DFT results

formula	symmetry	system	theory	strain component in the direction normal to (0001) [%]
Mo3NbS4Se4	P3m1	+1.5% biaxial strain parallel to (0001)	PBE+D3(BJ)	-0.563
TiMoS4	P-6m2	-3% biaxial strain in the (0001) plane	r²SCAN+D3(BJ)	1.179
W4S5Se3	P3m1	-1.5% biaxial strain parallel to (0001)	PBE+D3(BJ)	0.524
Al2SeS	P3m1	+1.6% biaxial strain parallel to (0001)	PBE+D3(BJ)	-0.876
Ge3Si3N8	R3	-3.6% biaxial strain parallel to (0001)	DFT-PBE	1.911
Ge2Si3C3Sn2	P3m1	+0.5% biaxial strain parallel to (0001)	rev-vdW-DF2	-0.132
NbTaLi2O6	R3	-1.6% biaxial strain parallel to (0001)	DFT-PBEsol	0.996
zinc silicon nitride (ZnSiN2)	R-3m	-2% biaxial strain parallel to (0001)	DFT-PBE	0.755
Mo2W2S3Se5	P3m1	+0.75% biaxial strain parallel to (0001)	PBE+D3(BJ)	-0.282
In4PAs2Sb	R3m	-2.25% biaxial strain parallel to (0001)	DFT-PBE	1.300
rhombohedral lanthanum gallate	R-3c	-1.5% biaxial strain parallel to (0001)	DFT-PBEsol	1.074
BiSbTe2	P3m1	-2.4% biaxial strain in the (0001) plane	PBE+D3(BJ)	2.776
AlIn7P3Sb5	P3m1	+1.6% biaxial strain parallel to (0001)	DFT-PBEsol	-0.888
Al4Hf3C6	R-3m	+1.5% biaxial strain in the (0001) plane	DFT-PBEsol	-0.638
GeSi7	R3m	-1.5% biaxial strain parallel to (0001)	DFT-PBEsol	0.696
SnTiS2Se2	P3m1	-3% biaxial strain parallel to (0001)	PBE+D3(BJ)	1.834